Computed values

Within PBEsol, the (0001) Mg3YSc3 surface [P63/m, #176] (13.1 Å slab) is found to have a vacuum work function of 3.72 eV.
Within optPBE-vdW, the (0 0 1) Ni4Al surface [Imma, #74] (17.8 Å slab) is found to have a vacuum work function of 4.50 eV.